First-principles data

Within r²SCAN, SnScAuS3 in No. 63 (for T = 300 K) is found to have a median free path of the heat carriers of 4.4 nm, a median v_g (heat carriers) of 2.0 km s⁻¹ and a median phonon lifetime (heat-carrying modes) of 1.9 ps.
Mg2ScSbO6 in R3 was studied in r²SCAN, where its maximum Pockels coefficient r_max equals 3.80 pm/V, its largest product of the cubed refractive index and the Pockels coefficient equals 26.4 pm/V and its largest n³r divided by the dielectric constant along the field equals 1.95 pm/V.